Simulation summary

Compound, Space group, System, Functional, Remark, Result
BaSn₃, "P6₃/mmc, hexagonal", -, r2SCAN, -, unscreened plasma frequency 5.2 eV; r.m.s. band velocity at the Fermi level 0.94 ×10⁶ m/s; Fermi-level density of states g(EF) summed over spin 0.38 per eV per atom; λe-ph 0.77; λtr 1.02; phonon energy at 50% of the integrated transport EPC strength λtr 7.1 meV
Ca₅Pt₂, "C2/c, monoclinic", -, r2SCAN, -, average vibrational frequency of the calcium atoms 151 cm^-1; average vibrational frequency of the platinum atoms 67 cm^-1
pyrite-type PdAs₂, -, -, r2SCAN, -, temperature coefficient of resistivity at room temperature 0.37 % per K; 77 K resistivity 3.5 μΩ-cm; electrical resistivity ρ at room temperature of a 8 nm wire oriented along the most favourable of the three axes 110 μΩ-cm; 300 K current-weighted mean free path of conduction electrons 37 nm; Drude momentum relaxation time at room temperature 51 fs; κel at room temperature from the Wiedemann–Franz relation 29 W m⁻¹ K⁻¹
CuRu₂(P₂O₇)₂, "P1̄, triclinic", -, r2SCAN, -, average vibrational frequency of the copper atoms 127 cm^-1; average vibrational frequency of the ruthenium atoms 257 cm^-1; average vibrational frequency of the phosphorus atoms 623 cm^-1; average vibrational frequency of the oxygen atoms 526 cm^-1
Tb(HCO2)3, R3m, -, r2SCAN, signs depend on the cell's orientation, electronic part of the linear electro-optic coefficient r22 -0.95 pm/V; electronic part of the linear electro-optic coefficient r51 0.08 pm/V; electronic part of the linear electro-optic coefficient r33 0.26 pm/V; electronic part of the linear electro-optic coefficient r13 0.08 pm/V
Bi₂SiO₅, "C2/c, monoclinic", electron transport, r2SCAN+SOC, -, absolute Seebeck coefficient S(T = 900 K) at doping level N = 1e+18 cm⁻³ -723 μV/K; absolute Seebeck coefficient S(T = 900 K) at doping level N = 1e+19 cm⁻³ -524 μV/K; absolute Seebeck coefficient S(T = 900 K) at doping level N = 1e+20 cm⁻³ -327 μV/K; absolute Seebeck coefficient S(T = 900 K) at doping level N = 1e+21 cm⁻³ -136 μV/K
Cu2HgGeSe2S2, Fmm2, holes, r2SCAN+SOC, "The undoped crystal's own electrons and holes change the coefficient by 10 μV/K or more up to 10¹⁸ per cm³ at 300 K, up to 10¹⁹ at 600 K and up to 10²⁰ at 900 K, and the second set's often at heavier doping and lower temperature too. Those values, of which some even have their sign reversed, hang on the gap, and on giving electrons and holes the same relaxation time. r2SCAN usually makes a gap too narrow. HSE06 gives these bands a gap of 0.81 eV", absolute Seebeck coefficient S(T = 600 K) at doping level N = 1e+18 cm⁻³ -97 μV/K; absolute Seebeck coefficient S(T = 600 K) at doping level N = 1e+19 cm⁻³ 202 μV/K; absolute Seebeck coefficient S(T = 600 K) at doping level N = 1e+20 cm⁻³ 296 μV/K; absolute Seebeck coefficient S(T = 600 K) at doping level N = 1e+21 cm⁻³ 133 μV/K
eta-Mo₆Ni₆C, -, -, r2SCAN, -, mean on-site interatomic force constant (IFC) for Mo 186 N/m; mean on-site interatomic force constant (IFC) for Ni 207 N/m; mean on-site interatomic force constant (IFC) for C 218 N/m